DFT results

| Crystal | Symmetry | Case | Theory | Remark | Mean electron mass [electron masses] |
|---|---|---|---|---|---|
| Li2TaAsO6 | R3 | - | PBEsol | - | 0.74 |
| SnSi4C5 | P3m1 | +1.5% biaxial strain in the (0001) plane, other dimensions held | vdW-DF-C09 | - | 0.33 |
| SrZnO2 | Pnma | - | PBE | - | 0.31 |
| InGa3Al2N6 | R3 | - | PBEsol | - | 0.20 |
| CaZn2P2 | P-3m1 | -2% biaxial strain in the (0001) plane | LDA | doubtful | 0.33 |
| Ge4SSe3 | Pm | +0.5% biaxial strain in the (001) plane | rev-vdW-DF2 | - | 0.25 |
| Li6F5Br | P2/m | at 6 GPa | LDA | - | 0.80 |
| Mg2Zn2S3Se | P3m1 | - | revPBE | - | 0.20 |
| Ba3SnTi2O9 | Cmmm | - | r²SCAN | - | 2.22 |
| Ge2O3H2 | R-3 | - | r2SCAN+D3(BJ) | - | 0.88 |
| AlB5N6 | Amm2 | - | PBE+D3(BJ) | - | 0.65 |
| Zn3WN4 | Pmc21 | - | PBEsol | doubtful | 0.87 |